According to LAK on r²SCAN geometries, Zn₂SnO₄ (P₄₁₂₂) with 12.5% of the Zn sites occupied by Hf (3.1×10²¹ cm⁻³) (neutral impurity under periodic boundary conditions, site surrounded by 6 O, site-symmetry group 1, cell held at the undoped r2SCAN lattice, without spin-orbit coupling) (remark: not checked against measurements; another form is close in energy, and other methods may prefer it) has a calculated centre of gravity of the lowest impurity band in the gap above the valence-band edge of 0.16 eV, a calculated bottom of the lowest impurity band in the gap, above the valence band edge of 0.03 eV, a calculated top of the lowest impurity band in the gap above the valence band edge of 0.27 eV, a fractional occupation of the lowest impurity band within the gap of 100 %, a PDOS weight on Hf of the lowest in-gap impurity state of 1 % and a percentage of the lowest in-gap impurity band on the neighbors of Hf of 9 %.

At the DFT (r2SCAN) level, P63mc GaN containing 2.7×10²¹ cm⁻³ of Sb_N substitutional defects (6.25% of N sites) (neutral dopants on a regular lattice, r2SCAN cell of the dopant-free crystal, SOC off) (remark: not checked against measurements; the valence band edge is ill-defined) shows a calculated centre of gravity of the lowest impurity band in the gap above the valence-band edge of 0.07 eV, a calculated bottom of the lowest impurity band in the gap, above the valence band edge of -0.58 eV, a calculated top of the lowest impurity band in the gap above the valence band edge of 0.53 eV, a fractional occupation of the lowest impurity band within the gap of 100 %, a PDOS weight on Sb of the lowest in-gap impurity state of 34 % and a percentage of the lowest in-gap impurity band on the neighbors of Sb of 23 %.